Compound	System	Method	Remark	Ferroelectric switching barrier [meV per formula unit]	Energy offset of the reversed-polarization state from the starting state, without dopant migration [meV per formula unit]	P$_{s}$ = ΔP/2 along the c axis [μC/cm²]
Ti-alloyed polar Pca2₁ Hf$_{0.5}$Zr$_{0.5}$O$_{2}$ with Ti on 6.25% of cation sites	(001) film at -3% biaxial strain, one quasi-random Hf15Zr15Ti2O64 cell, uniform polarization reversal through the tetragonal structure	r²SCAN+rVV10	not checked against measurements	75.7	2.9	65.3